Computed values

DD-PBE0 on HSE06 geometries run on wurtzite GaN in P63mc, Mn on Ga's site next to a vacancy of N, charge +1, spin 2, about Cs symmetry, nucleus: Ga with 4 N at 1.94 to 1.96 Å, 3.13 Å from the atom with the most spin, mean of 2 alike finished: quadrupole coupling eQVzz/h of ⁶⁹Ga = 6.96 MHz, net spin on the atom (in its Voronoi cell) = 0.010 electrons
DD-PBE0 on HSE06 geometries run on monoclinic gallium oxide, (V_Ga + S_O) complex, charge 0, spin 1/2, on the Ga site with 4 O at a mean 1.84 Å and the O site with 3 Ga at a mean 1.87 Å, about C1 symmetry, nucleus: Ga with 6 O at 1.92 to 2.13 Å, 3.63 Å from the atom with the most spin (remark: a lower, rearranged state exists) finished: quadrupole coupling eQVzz/h of ⁶⁹Ga = 19.0 MHz, net spin on the atom (in its Voronoi cell) = 0.000 electrons